Simulation summary

Formula & Space group & experiment & Method & Result \\
\hline
half-Heusler niobium iron antimonide & - & - & vdW-DF2 & Nb spin moment 0.00 Bohr magnetons; Fe spin moment 0.00 Bohr magnetons \\
tetragonal iron hemiboride & - & formation enthalpy = -17 kcal/mol (298 K) & PET-OMATPES (a learned potential that was trained on r2SCAN), at its own relaxed structure and not DFT's & formation enthalpy -0.24 eV atom⁻¹ \\
ScAlO3 perovskite & Pnma & - & BLYP & calculated minimum direct energy gap 4.67 eV \\
NaBa2Cu3S5 & C2/m & - & RPBE & unit-cell parameter a 16.838 Å; unit cell dimension b 5.669 Å; c lattice constant 10.558 Å; angle between the a and c axes 98.37 ° \\